First-principles data

Cu2O(100) with 5.6 bridging OH per nm² (a model of copper's native oxide) versus amorphous HfO2 with 6.7 OH per nm², initial uptake of tetrakis(dimethylamido)hafnium after the inhibitor bis(dimethylamino)dimethylsilane (100 Pa; a layer with a one-molecule gap in each cell wherever it stays), precursor at 10 Pa by transition-state theory on r2SCAN+rVV10 (no better than guessing on published processes) (remark: this method missed its lab check on sticking probabilities; first steps on ideal surfaces, not a film's selectivity; one patch of a glass that a learned potential made; this approach missed its lab check on selectivity; uptake on HfO2 may be too high; uptake on oxidised Cu may be too high) -> log₁₀ of the uptake selectivity ratio, oxidized Cu over HfO2, at 150 °C 0.0, log₁₀ of the uptake selectivity ratio, oxidized Cu over HfO2, at 250 °C 0.0, log₁₀ of the uptake selectivity ratio, oxidized Cu over HfO2, at 350 °C 0.0